α-Sn (Fd-3m) | DFT-PBEsol | N(E) within ~0.4 eV of E<sub>F</sub> 0.088 states/eV per atom
In<sub>3</sub>Al<sub>2</sub>GaAs<sub>3</sub>Sb<sub>3</sub> (Cm), germanium substitutional on indium (site 2 of 2), 16.7% Ge-doped | PBE+D3 (remark: doubtful) | N(E) within ~0.4 eV of E<sub>F</sub> 0.152 states/eV per atom
Sc<sub>2</sub>MnS<sub>3</sub> (Immm) | DFT (LDA) (remark: not the ground state) | N(E) within ~0.4 eV of E<sub>F</sub> 0.546 states/eV per atom | spin polarization P close to the Fermi level -21.54 % | highest spin moment of any atom 3.766 μ_B
skutterudite LaRu<sub>4</sub>P<sub>12</sub> | DFT (LDA) | N(E) within ~0.4 eV of E<sub>F</sub> 0.233 states/eV per atom
Ta<sub>2</sub>WTiSi<sub>4</sub> (Pmm2), molybdenum substitutional on tantalum (next to 6 Si, 2 Ta and 4 W), 1 out of 8 | DFT (r2SCAN) | N(E) within ~0.4 eV of E<sub>F</sub> 0.435 states/eV per atom
TaNb<sub>2</sub>N<sub>3</sub> (P-6m2), neutral nitrogen self-interstitial, 24 atoms per supercell | LAK (remark: doubtful) | N(E) within ~0.4 eV of E<sub>F</sub> 0.186 states/eV per atom
CuPt<sub>3</sub>Al<sub>12</sub> (Im-3m) | DFT-PBE | N(E) within ~0.4 eV of E<sub>F</sub> 0.393 states/eV per atom | mixing energy relative to CuAl<sub>3</sub> and PtAl<sub>3</sub> in the Pm-3m structure -3.006 meV per atom
TiPt<sub>3</sub>SSe<sub>7</sub> (Pm) | PBE+D3(BJ) (remark: doubtful) | N(E) within ~0.4 eV of E<sub>F</sub> 0.228 states/eV per atom